LaPt₆Ti in #123; r²SCAN; volume: 16.9 Å³ per atom
Ni6O7 in P-1; r2SCAN+U; shear modulus: 93 GPa; Young's modulus: 237 GPa
Li₂PdSn in #216; r²SCAN; width of the hyperbolic range of photon energy: 0.00 eV; chroma C*: 47; lightness L*: 92; redness a*: -8; yellowness b*: 46; least plasma energy over polarisations: 7.32 eV
Magnéli phase Ti6O11 in P-1; r2SCAN+U; density: 4.24 g/cm³; energy above competing phases: 4 meV/atom